First-principles data

## a-InGaZnO4 (6.9 OH/nm²), band of the O-H stretch of weakly hydrogen-bonded OH bonded to Ga (one mode per cell) at the reacting site after the step O-HfCl3* + H2O → O-HfCl2(OH)* + HCl (earlier: HfCl4 binds at O-H and loses Cl as HCl), 1.2 nm² cell
r2SCAN+rVV10 results
remark: such values missed their lab check in r2SCAN+rVV10; one small patch, and a learned potential made the glass; other bonds also changed, which the equation doesn't show; the product may have lower forms; rough for a hydrogen-bonded group
Morse-estimated fundamental ν_01: 3499 1/cm

## OH-terminated α-cristobalite SiO2(101) with 4.9 single Si-OH groups per nm², band of the O-H stretch of weakly hydrogen-bonded OH bonded to Si (the lower in wavenumber of 2 such; one mode per cell) at the reacting site before the step O-HfI3* + H2O → O-HfI2(OH)* + HI (earlier: HfI4 binds at O-H and loses I as HI), 1.6 nm² cell
r2SCAN+rVV10 results
remark: such values missed their lab check in r2SCAN+rVV10; rough for a hydrogen-bonded group
Morse-estimated fundamental ν_01: 3510 1/cm